Calculated properties

At the HSE06 ΔSCF on r2SCAN+rVV10 geometries level, a B atom (in B2H6; bonded to 3 H, and to O of the surface) of reacted B2H6 (rearranged) on fluorinated (001) surface of monoclinic HfO₂ with a bridging F coverage of 7.6 nm⁻² (at a coverage of 0.95/nm²) (remark: not checked against measurements; one of several forms of this termination; the surface is metastable, as it has a lower form; other products may be lower) shows a core-level B 1s binding-energy shift (relative to B bonded to 4 H and B in gaseous B2H6) of -1.41 eV.
At the PBEsol ΔSCF on r2SCAN+rVV10 geometries level, a B atom (bonded to 3 F, and to O of the surface) of intact adsorbed BF3 on Si0.5Ge0.5(100), with OH on each dimer's Si and H on its Ge, on alternate sides of the row (coverage 0.82 per nm²) (remark: not checked against measurements; one random arrangement of the alloy) shows a core-level B 1s binding-energy shift (relative to B bonded to 3 F in gaseous BF3) of -3.78 eV.